DFT results

Formula & Space group & Method & Remark & ω_max(Γ) [cm^-1] \\
\hline
ScAlO₃ (scandium aluminate) & C2/c, #15 & rigid-ion Morse (force field) & without LO-TO splitting & 871 \\